wurtzite CdS (P63mc), neutral missing Cd atom, supercell of 36 atoms by GGA-PBEsol => average outward displacement of the defect's nearest neighbors -0.113 Å, maximum change in position of a host atom 0.161 Å
ZrPtSi2 (Pmn21), neutral Pt-on-Zr antisite, 32-atom cell by GGA-PBEsol => average outward displacement of the defect's nearest neighbors -0.015 Å, maximum change in position of a host atom 0.206 Å
Be2MnCo (Fm-3m), neutral Mn antisite on the Be site, supercell of 32 atoms by GGA-PBEsol (remark: doubtful) => average outward displacement of the defect's nearest neighbors 0.056 Å, maximum change in position of a host atom 0.059 Å
Al2CS (R3m), neutral missing Al atom (3-fold site), supercell of 28 atoms by GGA-PBEsol => average outward displacement of the defect's nearest neighbors 0.318 Å, maximum change in position of a host atom 0.318 Å
CoNi3Si8 (Pmmm), neutral Co antisite on the Si site (next to 2 Co, 2 Ni and 6 Si), supercell of 24 atoms by GGA-PBE => average outward displacement of the defect's nearest neighbors -0.016 Å, maximum change in position of a host atom 0.151 Å
MgSiN2 (P3m1), neutral Si antisite on the Mg site, supercell of 36 atoms by GGA-PBEsol => average outward displacement of the defect's nearest neighbors -0.205 Å, maximum change in position of a host atom 0.278 Å
ordered Cs0.5Rb0.5H (R-3m), neutral missing Rb atom, supercell of 28 atoms by GGA-PBEsol => average outward displacement of the defect's nearest neighbors 0.355 Å, maximum change in position of a host atom 0.367 Å
ordered W0.5Mo0.5Se2 (P-3m1), neutral Se antisite on the W site, supercell of 36 atoms by PBE+D3(BJ) => average outward displacement of the defect's nearest neighbors 0.127 Å, maximum change in position of a host atom 0.179 Å
CdTe (P3m1), neutral missing Te atom, supercell of 36 atoms by GGA-PBEsol => average outward displacement of the defect's nearest neighbors -0.365 Å, maximum change in position of a host atom 1.427 Å
ordered InTe0.25Se0.25S0.5 (P3m1), neutral missing In atom (site 1 of 4), supercell of 32 atoms by PBE+D3(BJ) => average outward displacement of the defect's nearest neighbors -0.734 Å, maximum change in position of a host atom 2.609 Å
rhombohedral MoS2, neutral missing S atom (site 1 of 2), 36-atom simulation cell, +1.5% equibiaxial strain parallel to (0001) by PBE+D3(BJ) => average outward displacement of the defect's nearest neighbors -0.008 Å, maximum change in position of a host atom 0.077 Å
Nb2AlC MAX phase, neutral missing Al atom, supercell of 32 atoms by GGA-PBE => average outward displacement of the defect's nearest neighbors -0.013 Å, maximum change in position of a host atom 0.074 Å
MgLaGa (P31m), neutral missing La atom, supercell of 27 atoms by GGA-PBEsol => average outward displacement of the defect's nearest neighbors -0.021 Å, maximum change in position of a host atom 0.162 Å
ordered Ta0.5Nb0.5C (R-3m), neutral missing Nb atom, supercell of 28 atoms by DFT-LDA => average outward displacement of the defect's nearest neighbors 0.033 Å, maximum change in position of a host atom 0.098 Å
NbWMo2S8 (P1), neutral Nb antisite on the Mo site (site 1 of 2), supercell of 24 atoms by PBE+D3(BJ) => average outward displacement of the defect's nearest neighbors 0.034 Å, maximum change in position of a host atom 0.046 Å
LaPd2Sb2 (P4/nmm), neutral missing Sb atom (4-fold site), supercell of 30 atoms by r2SCAN meta-GGA => average outward displacement of the defect's nearest neighbors -0.010 Å, maximum change in position of a host atom 0.153 Å
RuNi3Si8 (Cmmm), neutral Si vacancy (next to 2 Ni, 2 Ru and 6 Si), 24-atom cell by GGA-PBE => average outward displacement of the defect's nearest neighbors -0.008 Å, maximum change in position of a host atom 0.105 Å
IrAuAg2 (Pmm2), neutral Ir-on-Au antisite, 32-atom cell by GGA-PBE => average outward displacement of the defect's nearest neighbors -0.038 Å, maximum change in position of a host atom 0.090 Å
CuAu-ordered Al0.5Ga0.5As, neutral missing As atom, supercell of 32 atoms by GGA-PBE => average outward displacement of the defect's nearest neighbors -0.209 Å, maximum change in position of a host atom 0.383 Å
BAl3P2As2 (P3m1), neutral As vacancy (next to 1 Al and 3 B), 32-atom cell by r2SCAN meta-GGA => average outward displacement of the defect's nearest neighbors 0.758 Å, maximum change in position of a host atom 1.070 Å
HfMoCN (P3m1), neutral missing Hf atom, supercell of 36 atoms by DFT-LDA => average outward displacement of the defect's nearest neighbors 0.082 Å, maximum change in position of a host atom 0.100 Å
ordered Mg0.75Cd0.25F2 (Pmmm), neutral missing F atom (site 2 of 4), supercell of 36 atoms by GGA-PBEsol => average outward displacement of the defect's nearest neighbors 0.251 Å, maximum change in position of a host atom 0.442 Å
WMoSSe3 (P3m1), neutral Mo-on-S antisite, 24-atom cell by rev-vdW-DF2 => average outward displacement of the defect's nearest neighbors -0.056 Å, maximum change in position of a host atom 0.076 Å
Si4C3Ge (Amm2), neutral Si vacancy (next to 4 C), 48-atom cell by r2SCAN meta-GGA => average outward displacement of the defect's nearest neighbors 0.378 Å, maximum change in position of a host atom 0.413 Å